DFT results

In$_2$PdRhMg$_2$ (space group #115) | r²SCAN | net magnetization 0.0 μ_B/atom
ScCu$_2$LuS$_4$ (space group #156), temperature: 300 | r²SCAN | κ$_{ph}$ ∥ c (300 K, BTE, r2SCAN) 2.87 W/m·K
Al4SiTe4 (space group I-4) | HSEsol | computed energy band gap 2.1 eV
Tc$_2$CaGe$_2$ (space group #74) | r²SCAN | average volume per atom 19 Å³/atom
YMgGe (space group I4/mmm) | r²SCAN | modulus of rigidity 56 GPa | Young's modulus 132 GPa
Te$_8$S (space group #5), temperature: 600, bands: hse06, carriers: holes, doping: 19 | phonons at Γ and the response to a field (r2SCAN) | AMSET input static dielectric constant ε$_0$ 22.0 | effective polar-optical-phonon (POP) energy 12 meV
InGeSiAs (space group #31) | DD-RSH-CAM with spin-orbit coupling | computed energy band gap 0.9 eV
BiSrO$_2$I (space group #63) | r²SCAN | net magnetization 0.0 μ_B/atom
AlGaTe$_3$ (space group #36) | r²SCAN | modulus of rigidity 18 GPa | Young's modulus 44 GPa
CuBe4Al (space group F-43m), spin-orbit: if heavy | r²SCAN | 300 K resistivity of 8-nm-wide square nanowires from r2SCAN, corrected for spin-orbit interaction where applicable 27.4 μΩ-cm
Ga$_8$AuCu$_2$ (space group #123) | r²SCAN | net magnetization 0.0 μ_B/atom
Al$_2$MnO$_4$ spinel (space group #227) | r2SCAN+U, at 300 K with vibrations | vibrationally corrected r²SCAN+U equilibrium volume at 300 K 9.99 Å³/atom
AuPdLaO$_4$ (space group #15), wavelength: 193 | HSE06 with independent particles, at long wavelengths | static refractive index (HSE06, independent-particle approximation) 2.39 | HSE06 independent-particle birefringence in the long-wavelength limit 0.222
Mo$_2$BaK$_2$O$_8$ (space group #160) | HSE | computed smallest direct gap 5.89 eV
PdCa$_9$ (space group #164) | r²SCAN | smallest principal plasma frequency ħω_p 2.24 eV | second-highest principal plasma energy divided by the highest 1 | integrated solar absorptance A$_{sol}$ of an optically flat surface 33 % | visible light transmittance of a film 10 nm thick 56 % | plasmonic figure of merit −ε′/ε″ at 633 nm 1.13 | reflectivity R(λ = 633 nm) 67 %
VMg$_2$O$_3$ (space group #164) | Boltzmann equation in r2SCAN+U | relative contribution of phonon coherences to the lattice thermal conductivity at 300 K (BTE, r2SCAN+U) 0.73 % | mean phonon Γ/ω (r2SCAN+U, 300 K) 0.6 %
NaB$_{12}$ (space group #225) | r²SCAN | modulus of rigidity 79 GPa | Young's modulus 208 GPa
LaCdScO4 (space group Pnma) | an independent-particle absorption spectrum (r2SCAN, shifted to HSE06's gap) (remark: by direct transitions alone, 0.17 eV above the indirect gap) | E(α = 1 μm⁻¹) 4.78 eV
Ba3HfNb4O15 (space group P4bm) | r²SCAN | heat of formation -3.2 eV per atom
PbSbSeSF (space group #12) | HSE06+D3 | computed energy band gap 1.4 eV
KB3Se5 (space group P21) | r2SCAN+rVV10 | heat of formation -0.4 eV per atom
Mn$_4$Ni$_8$OS$_{11}$ (space group #186) | r²SCAN | average volume per atom 15 Å³/atom
SnGeS$_2$ (space group #26) | r2SCANh | static relative permittivity 20
MoSi2 (space group Fddd), (001) surface | r²SCAN | surface energy σ 1.9 J m⁻²
Si$_3$PON$_5$ (space group #1) | GGA-PBEsol | self-trapped hole (STH) stabilization energy obtained by solving the polaron equations 0.54 eV | hole polaron level depth ε$_{pol}$ − E$_{VBM}$ from the first-principles polaron equations 1.54 eV | root-mean-square hole polaron radius 2.1 Å | hole-polaron maximum atomic displacement Δτ$_{max}$ 0.33 Å | self-trapping energy of the electron polaron obtained by solving the polaron equations 0.00 eV | self-trapped electron level below the conduction band edge (polaron equations) 0.00 eV
MoSc$_2$C$_3$ (space group #164) | r²SCAN | net magnetization 0.0 μ_B/atom
Ti$_3$Ca$_2$O$_8$ (31$\bar{1}$) (space group #12) | r²SCAN | ionization energy 6.9 eV
cubic W$_2$ZrO$_8$ (space group #198), wavelength: 193, thickness: 1200, diameter: 40, bias: 3, gap: HSE06, bands: semilocal | HSE06, with r2SCAN's spin-orbit correction | computed band gap energy E$_g$ of the photodiode material 5.16 eV
KUS3 (space group Cmcm) | r²SCAN | modulus of rigidity 20 GPa | Young's modulus 51 GPa
Cu3TaTe4 (space group P-43m), temperature: 600, bands: hse06, carriers: electrons, doping: 19 | strained cells' levels (r2SCAN, without spin-orbit coupling) | electron deformation potential 2.0 eV
KSr3Ta4O12 (space group P4/mmm), (001) surface | r²SCAN | surface energy σ 1.3 J m⁻²
Zr$_6$CBr$_{12}$ (space group #148) | HSE | computed energy band gap 0.8 eV